1. Cd2ScZn (space group F-43m): DFT-r2SCAN theoretical energy band gap 0.00 eV
2. half-Heusler ScPdBi (space group F-43m): DFT-r2SCAN theoretical lowest direct bandgap 0.543 eV